First-principles data

one Cr atom on free-standing monolayer 1H-MoS2 with one S vacancy in the upper face, at 2% biaxial tension / RPBE on r2SCAN+rVV10 geometries (remark: the same calculation in r2SCAN+rVV10 missed its lab check) / binding strength at the deepest site, measured from the isolated atom (positive if bound): 2.45 eV / ΔE_min (ref. adatom on pristine sheet): -1.60 eV
Ru (P6_3/mmc, #194), pair of substitutional copper atoms on the Ru sublattice, 96-site cell, d_pair = 4.31 Å, site-to-site distance 4.27 Å, 3 host neighbors in common / r2SCAN (remark: this method missed its lab check on indium's pairs in Cu and Ag) / binding energy Eb (positive values indicate an attractive interaction): 0.021 eV
Mo (Im-3m, #229), interstitial B paired with Ti substituting for Mo, 108-site supercell, pair separation 4.81 Å, 1 common host neighbor, B coordinated by 6 Mo / r2SCAN (remark: not checked against measurements; the interaction reaches far, so further shells and periodic images may matter) / binding energy Eb (positive values indicate an attractive interaction): 0.098 eV
Cu (Fm-3m), Co-H pair (Co on Cu's site and interstitial H), 108-site supercell / r2SCAN (remark: not checked against measurements; a lower filling of the d orbitals may be missing) / Eb of the most stable configuration found (Eb > 0 for attraction): 0.092 eV
one H atom on free-standing graphene with a divacancy whose 4 rim atoms are replaced by N and O in turn / RPBE-D3(0) on r2SCAN+rVV10 geometries (remark: barely checked against measurements) / BE at the most stable site (vs. gas-phase atom, positive if bound): 3.00 eV / energy relative to ½ H2, at its deepest site: -0.71 eV / ΔE_trap at the deepest site (relative to a pristine-sheet adatom, negative if trapped): -2.17 eV
intermetallic CuAl2 (I4/mcm, #140), interstitial N paired with Ti substituting for Al, θ phase, supercell of 96 sites, pair separation 1.92 Å, 1 common host neighbour, N coordinated by 3 Al / RPBE on rescaled r2SCAN geometries (remark: not checked against measurements; may not be converged with the k-mesh) / binding energy Eb (positive values indicate an attractive interaction): 0.093 eV
one Cs atom on free-standing monolayer 1H-WS2 with two neighbouring S vacancies in the upper face / HSE06+rVV10 on r2SCAN+rVV10 geometries (remark: the same calculation in r2SCAN+rVV10 missed its lab check) / binding strength at the deepest site, measured from the isolated atom (positive if bound): 2.98 eV / penetration transition-state energy vs. free atom: 9.90 eV / ΔE_min (ref. adatom on pristine sheet): -1.34 eV / energy at the through-sheet saddle point with respect to an adatom on the defect-free sheet: 11.54 eV
single Nb atom on S-deficient freestanding monolayer 1T-SnS2, with a closest pair of S atoms removed from the top and bottom surfaces / rev-vdW-DF2 on r2SCAN+rVV10 geometries (remark: the same calculation in r2SCAN+rVV10 missed its lab check; a lower state that displaces an atom of the sheet isn't counted) / binding strength at the deepest site, measured from the isolated atom (positive if bound): 7.15 eV / ΔE_min (ref. adatom on pristine sheet): -1.02 eV
single Sr atom on freestanding InSe monolayer with one Se vacancy in the top Se layer / HSE06+rVV10 on r2SCAN+rVV10 geometries (remark: the same calculation in r2SCAN+rVV10 missed its lab check; a lower state that displaces an atom of the sheet isn't counted) / binding strength at the deepest site, measured from the isolated atom (positive if bound): 3.08 eV / ΔE_min (ref. adatom on pristine sheet): -1.83 eV
one Se atom on free-standing monolayer 1H-MoS2 with O in place of one S of the upper face / HSE06-D3(BJ) on r2SCAN+rVV10 geometries (remark: barely checked against measurements) / BE at the most stable site (vs. gas-phase atom, positive if bound): 1.58 eV / ΔE_trap at the deepest site (relative to a pristine-sheet adatom, negative if trapped): 0.03 eV
Ir (Fm-3m, #225), C-F pair, with C interstitial and F substituting off-center for Ir,, 108-site cell, pair separation 2.44 Å, no common host neighbours, C with 5 and F with 3 Ir neighbours / PBEsol on rescaled r2SCAN geometries (remark: not checked against measurements; may include binding to the vacancy beside F; the interaction reaches far, so further shells and periodic images may matter) / binding energy Eb (positive values indicate an attractive interaction): 1.035 eV
Co (Fm-3m, #225), defect pair of manganese and off-center fluorine, each replacing one cobalt atom,, 108-atom host supercell / RPBE on rescaled r2SCAN geometries (remark: the same calculation in r2SCAN missed its lab check on indium's pairs in Cu and Ag; may include binding to the vacancy beside F) / Eb of the most stable configuration found (Eb > 0 for attraction): 0.276 eV
intermetallic NiAl (Pm-3m, #221), Mn_Al–O_Ni pair with O off-center, CsCl structure type, 108-site cell, separated by 3.24 Å (2.48 Å between the unrelaxed lattice sites), 1 common host neighbour(s), O with 4 Al and 1 Ni neighbours / PBEsol on rescaled r2SCAN geometries (remark: not checked against measurements; may include binding to the vacancy beside O) / binding energy Eb (positive values indicate an attractive interaction): -0.034 eV
one Ru atom on free-standing monolayer 1T-SnS2 with one S vacancy in the upper face / r2SCAN+rVV10 (remark: this method missed its lab check; a lower state that displaces an atom of the sheet isn't counted) / binding strength at the deepest site, measured from the isolated atom (positive if bound): 6.36 eV / most favourable site energy per Ru atom relative to bulk Ru: 0.32 eV / ΔE_min (ref. adatom on pristine sheet): -1.64 eV
Rh (Fm-3m, #225), interstitial C paired with Cu substituting for Rh, 108-site cell, d_pair = 2.01 Å, 4 host neighbors in common, CN(C–Rh) = 5 / r2SCAN (remark: not checked against measurements) / binding energy Eb (positive values indicate an attractive interaction): 0.062 eV
one Ga atom on a perfect, vacancy-free 1H-WSe2 ML sheet (freestanding) / rev-vdW-DF2 on r2SCAN+rVV10 geometries (remark: the same calculation in r2SCAN+rVV10 missed its lab check) / binding strength at the deepest site, measured from the isolated atom (positive if bound): 0.96 eV
RuAl (Pm-3m), Cu-O pair (Cu on Ru's site and interstitial O), CsCl type structure, 108-site supercell, 3.72 Å apart, sharing 1 host neighbour, O beside 2 Al and 4 Ru / PBEsol on rescaled r2SCAN geometries (remark: not checked against measurements; the interaction reaches far, so further shells and periodic images may matter) / binding energy Eb (positive values indicate an attractive interaction): -0.130 eV
nickel silicide (NiSi) (Pnma, #62), nitrogen-oxygen complex with each atom occupying its own nickel vacancy in an off-centre position, MnP type, 96-site supercell, r = 4.03 Å (lattice-site distance 2.69 Å), no common host neighbours, N has 3 Si and 1 Ni nearest neighbours, O has 3 Si / RPBE on rescaled r2SCAN geometries (remark: not checked against measurements; may include binding to the vacancies beside the guests; the interaction reaches far, so further shells and periodic images may matter) / binding energy Eb (positive values indicate an attractive interaction): -0.084 eV
one Br atom on free-standing pristine graphene / HSE06-D3(BJ) on r2SCAN+rVV10 geometries (remark: barely checked against measurements; may not be converged) / BE at the most stable site (vs. gas-phase atom, positive if bound): 0.58 eV / energy relative to ½ Br2, at its deepest site: 0.57 eV
one Cs atom on an unsupported 1H-MoS2 monolayer in which a single Mo is replaced with Re / r2SCAN+rVV10 (remark: this method missed its lab check) / binding strength at the deepest site, measured from the isolated atom (positive if bound): 2.19 eV / penetration transition-state energy vs. free atom: 11.34 eV / most favourable site energy per Cs atom relative to bulk Cs: -1.41 eV / energy change on moving one Cs atom from the bulk to the transition state for crossing the sheet: 12.12 eV / ΔE_min (ref. adatom on pristine sheet): -0.01 eV / energy at the through-sheet saddle point with respect to an adatom on the defect-free sheet: 13.52 eV
one Zn atom on free-standing monolayer 1T-HfS2 with two S vacancies, one in each face and as close as they can be / rev-vdW-DF2 on r2SCAN+rVV10 geometries (remark: the same calculation in r2SCAN+rVV10 missed its lab check) / binding strength at the deepest site, measured from the isolated atom (positive if bound): 0.97 eV / ΔE_min (ref. adatom on pristine sheet): -0.82 eV
single Sc atom on suspended h-BN monolayer containing one Stone-Wales (5-7-7-5) defect / HSE06+rVV10 on r2SCAN+rVV10 geometries (remark: the same calculation in r2SCAN+rVV10 missed its lab check) / binding strength at the deepest site, measured from the isolated atom (positive if bound): 4.42 eV / ΔE_min (ref. adatom on pristine sheet): -4.13 eV
Mn adatom on freestanding pristine h-BN monolayer, biaxially stretched by 2% / r2SCAN+rVV10 (remark: this method missed its lab check) / binding strength at the deepest site, measured from the isolated atom (positive if bound): 0.16 eV / penetration transition-state energy vs. free atom: 5.43 eV / most favourable site energy per Mn atom relative to bulk Mn: 3.29 eV / energy change on moving one Mn atom from the bulk to the transition state for crossing the sheet: 8.88 eV
lone cadmium atom on a free-standing one-layer 1T-ZrS2 membrane with one missing S atom in the top face / HSE06+rVV10 on r2SCAN+rVV10 geometries (remark: the same calculation in r2SCAN+rVV10 missed its lab check) / binding strength at the deepest site, measured from the isolated atom (positive if bound): 1.17 eV / penetration transition-state energy vs. free atom: 1.96 eV / ΔE_min (ref. adatom on pristine sheet): -0.95 eV / energy at the through-sheet saddle point with respect to an adatom on the defect-free sheet: 2.18 eV
single Re atom on freestanding 1H-MoS2 monolayer with two adjacent S column vacancies (four S atoms missing) / HSE06+rVV10 on r2SCAN+rVV10 geometries (remark: the same calculation in r2SCAN+rVV10 missed its lab check; at its deepest site the atom has taken the place of one Mo, which it pushed off) / binding strength at the deepest site, measured from the isolated atom (positive if bound): 5.89 eV / ΔE_min (ref. adatom on pristine sheet): -4.56 eV
one Cl atom on a suspended h-BN monolayer with a B-centred tetravacancy (the B and its three nearest neighbours removed) / rev-vdW-DF2 on r2SCAN+rVV10 geometries (remark: barely checked against measurements) / BE at the most stable site (vs. gas-phase atom, positive if bound): 2.14 eV / energy relative to ½ Cl2, at its deepest site: -0.72 eV / ΔE_trap at the deepest site (relative to a pristine-sheet adatom, negative if trapped): -1.39 eV
one Ta atom on defect-free freestanding single-layer 1T-SnS2 / RPBE on r2SCAN+rVV10 geometries (remark: the same calculation in r2SCAN+rVV10 missed its lab check; a lower state that displaces an atom of the sheet isn't counted) / binding strength at the deepest site, measured from the isolated atom (positive if bound): 6.58 eV